First-principles data

When V3W3Al2 (R32) is calculated with DFT (r2SCAN), the mean atomic spin moment of vanadium including its induced spin density is 0.28 μB.

We ran DFT (r2SCAN) on Sr2ScPd3As4 (P-4m2) and found that its interband part of Im ε(ω) at a photon energy of 3 eV is 10 and its interband part of Im ε(ω) at a photon energy of 5 eV is 7.4.

When LaRhN3 (Cmmm) is calculated with DFT (r2SCAN), the compression modulus is 115 GPa.

When K2ThMo3O12 (C2/c) is calculated with DFT (r2SCAN), the 4d orbital population per Mo atom (occupied states) is 3.4, the centre of gravity of the occupied Mo 4d states with respect to the top of the valence band is -3.49 eV, the 2p orbital population per O atom (occupied states) is 4.7 and the centre of gravity of the occupied O 2p states with respect to the top of the valence band is -1.83 eV.

When KMg2ReN4 (Pmn21) is calculated with DFT (r2SCAN), the electric field gradient V_zz at K is 2.40 ×10²¹ V/m², the asymmetry parameter of the electric field gradient at K is 0.21, the absolute value of the nuclear quadrupole coupling constant of potassium is 3.50 MHz, the highest ν_NQR(K) is 1.76 MHz, the electric field gradient V_zz at Mg is 1.35 ×10²¹ V/m² and the asymmetry parameter of the electric field gradient at Mg is 0.11.

When NaTiP2O7 (P21/c) is calculated with r²SCAN+U, the E_VBM − E_VBM(opposite spin) is 2.69 eV and the fully spin-polarised energy range at the bottom of the conduction band is 0.63 eV.

When SrCoRhO6 (P1) is calculated with r²SCAN+U, the effective mass m_n* for electrons 5° away from the a axis is 10 m_e and the effective electron mass at 17° to the [1−1−1] direction is 36 m_e.

When Ba2Pd2Cu (C2/c) is calculated with DFT (r2SCAN), the absolute value of the nuclear quadrupole coupling constant of palladium is 211 MHz, the highest ν_NQR(Pd) is 57.9 MHz, the electric field gradient V_zz at Cu is -5.46 ×10²¹ V/m², the asymmetry parameter of the electric field gradient at Cu is 0.02, the absolute value of the nuclear quadrupole coupling constant of copper is 29.1 MHz and the highest ν_NQR(Cu) is 14.5 MHz.

When Cs2CuMgCl5 (Cmc21) is calculated with r²SCAN+rVV10, the 5p orbital population per Cs atom (occupied states) is 6.0, the centre of gravity of the occupied Cs 5p states with respect to the top of the valence band is -8.58 eV, the 3d orbital population per Cu atom (occupied states) is 9.9, the centre of gravity of the occupied Cu 3d states with respect to the top of the valence band is -0.72 eV, the 3p orbital population per Cl atom (occupied states) is 5.7 and the centre of gravity of the occupied Cl 3p states with respect to the top of the valence band is -3.97 eV.

When Pb2VO(AsO4)2 (P21/c) is calculated with r²SCAN+U, the mean atomic spin moment of vanadium including its induced spin density is 1 μB.

When Y3ZrAl8 (R3m) is calculated with DFT (r2SCAN), the electric field gradient V_zz at Zr is 0.05 ×10²¹ V/m², the asymmetry parameter of the electric field gradient at Zr is 0.00, the absolute value of the nuclear quadrupole coupling constant of zirconium is 0.196 MHz and the highest ν_NQR(Zr) is 0.059 MHz.

When Y12Co5Al (Immm) is calculated with DFT (r2SCAN), the log-log slope of magnetic moment versus volume is 2.01 and the B is 55.4 GPa.